First-principles data

1. Li1 O12 Ta4 Zn1 (space group Cmmm), (100) surface: r2SCAN ionization energy 7.16 eV
2. Al1 Nd1 O6 Te1 (space group P312): PBEsol, with faces that a learned potential relaxed and DFT didn't E_f (5 nm NP, from slabs relaxed by MLIP, not DFT) -2.238 eV atom⁻¹
3. La1 Na1 (space group P-3m1): BEEF-vdW theoretical band gap 0.00 eV
4. LaScS3 (space group Pnma): r2SCAN+rVV10 average volume per atom 22.6 Å³ per atom
5. Pd3Au/Ir(111) at +1% strain: RPBE d-band center -2.17 eV, lowest second-layer exchange energy 1.14 eV, signed deviation of OH from the scaling relation 0.09 eV
6. SrSnS3 (space group Pnma), (001) surface: r2SCAN+rVV10 ionization energy 6.60 eV
7. Cu1 K1 Te4 Y2 (space group P2/m): r2SCAN average volume per atom 31.8 Å³ per atom
8. Cd2 H1 O5 P1 (space group P-1), gap: HSE06, wavelength: 589, thickness: 500: r2SCAN+rVV10 with independent particles and HSE06's gap, at long wavelengths n(0) (IPA) 1.70, long-wavelength birefringence in the independent-particle approximation 0.037
9. Lu2 Pd1 (space group I4/mmm), compare: structure: RPBE RPBE equilibrium volume 24.89 Å³ per atom, RPBE enthalpy of formation ΔHf at 0 K -0.563 eV atom⁻¹
10. Al1 Li1 N4 Si2 (space group I-4), (103) surface: r2SCAN (remark: may be polar) E_surf 2.88 J/m^2
11. Ac2 La3 Ni6 Si6 (space group I4/mmm), spin polarisation off: r2SCAN+rVV10 ρ 6.97 g cm⁻³, cohesive energy 5.33 eV atom⁻¹, total DOS at the Fermi energy 0.756 per eV per atom
12. F4 Hg1 Pb1 (space group Fddd), element: F, temperature: 800, vacancies: 0: PET-MAD corrected by r2SCAN, by classical dynamics base-10 logarithm of the fluorine tracer diffusion coefficient (or its upper limit) in the pristine crystal at 800 K from molecular dynamics using a DFT-corrected interatomic potential -4.74 cm²/s, logarithm of the fluorine ion conductivity (or its upper limit) in the pristine crystal at 800 K 0.55 log₁₀ of S/cm, activation energy for F diffusion in the perfect crystal from MD with a DFT-corrected potential 0.25 eV